| formula | space group | case | method | remark | result |
|---|---|---|---|---|---|
| rhombohedral CrBO3 | R-3c, rhombohedral | - | r2SCAN | - | formation energy -2.52 eV per atom |
| rhombohedral CaY | R-3m, rhombohedral | - | optB86b-vdW | - | volume per atom 35.1 Å³/atom |
| orthorhombic Y6Ga2Al | Pnma, orthorhombic | - | r2SCAN | - | formation energy -0.44 eV per atom |
| orthorhombic Cd4SeS3 | Pmn21, orthorhombic | - | r2SCAN | - | ion-clamped dielectric constant (r²SCAN) 5.64 |
| monoclinic Ti5O | C2/c, monoclinic | - | r2SCAN | - | relative spread of the superconducting gap over the Fermi surface (r2SCAN, with any SOC correction) 91 %; clean-limit London penetration depth 119 nm; clean-limit coherence length (r2SCAN, with any SOC correction) 229 nm; product λ⟨ω²⟩ of EPC constant and mean square phonon frequency in r2SCAN, with any SOC correction 263 meV²; Allen-Dynes logarithmic average frequency ω_ln (r2SCAN, any SOC correction included) 18.1 meV |
| tetragonal Ga4GeSb2S | I-42m, tetragonal | - | Boltzmann equation in r²SCAN+rVV10 | - | off-diagonal share of the lattice thermal conductivity at 300 K from r2SCAN Boltzmann transport 1.34 %; highest-to-lowest directional ratio of lattice thermal conductivity κ_l at 300 K obtained by solving the BTE with r2SCAN force constants 1.11; lattice thermal conductivity along the least conductive direction at 300 K (BTE, r2SCAN) 8.05 W/m·K; average frequency-normalised phonon linewidth at 300 K (Boltzmann transport, r2SCAN) 1.22 %; isotropic average of the lattice thermal conductivity tensor at 300 K (Boltzmann transport, r2SCAN meta-GGA) 8.62 W/m·K |
| orthorhombic PrGaO3 | - | - | Boltzmann equation in r²SCAN | - | proportion of the phonon thermal conductivity due to interband tunnelling at 300 K in r2SCAN 9.46 %; highest-to-lowest directional ratio of lattice thermal conductivity κ_l at 300 K obtained by solving the BTE with r2SCAN force constants 1.29; lattice thermal conductivity along the least conductive direction at 300 K (BTE, r2SCAN) 5.08 W/m·K; mean fractional phonon linewidth ⟨Γ/ω⟩ at T = 300 K from r²SCAN 2.7 %; isotropic average of the lattice thermal conductivity tensor at 300 K (Boltzmann transport, r2SCAN meta-GGA) 5.81 W/m·K |
| monoclinic Zr3TiGe4O12 | Pm, monoclinic | - | r²SCANh | - | calculated band gap including spin-orbit coupling 3.60 eV; mass per unit volume 4.86 g cm⁻³; energy above the convex hull of competing phases 206 meV atom⁻¹ |
| YbHg2 | P6/mmm | (11-22) surface | r2SCAN | - | work function Φ 3.46 eV |
| HgCdSeS | R3m | - | r²SCAN+rVV10 | - | formation energy -0.48 eV per atom |
| orthorhombic Cu2CdSnTe2Se2 | Fmm2, orthorhombic | - | Boltzmann equation in r²SCAN+rVV10 | without scattering by electrons | highest-to-lowest directional ratio of lattice thermal conductivity κ_l at 300 K obtained by solving the BTE with r2SCAN force constants 1.29; lattice thermal conductivity along the least conductive direction at 300 K (BTE, r2SCAN) 3.46 W/m·K; mean phonon thermal conductivity κ_ph at 300 K calculated using r2SCAN with van der Waals corrections 4.02 W/m·K |
| tetragonal NbMnPd6 | P4/mmm, tetragonal | - | r²SCAN, Reuss's bound at 300 K | - | B_R (300 K, r2SCAN) 173.5 GPa |
| orthorhombic Pr2Ga2Ge | Cmcm, orthorhombic | - | r2SCAN | - | bulk modulus B_0 75 GPa |
| orthorhombic ScFe10Si2 | Immm, orthorhombic | - | r2SCAN | - | volume per atom 12.5 Å³/atom |
| rhombohedral Ba4PdO6 | R-3c, rhombohedral | - | r2SCAN | - | largest principal value of the r2SCAN BTE lattice thermal conductivity tensor at 300 K 3.27 W/m·K |
| LiSr3Al | Cmcm | - | r²SCAN+rVV10 | - | ⟨ε_2^inter⟩ (λ = 800–2500 nm) 25.6; mean absorption cross section per unit volume of a small sphere in water at wavelengths from 700 to 1350 nm 8.4 μm² per μm³; mean absorption cross section per unit volume of a small sphere in water at wavelengths from 400 to 700 nm 38.4 μm² per μm³ |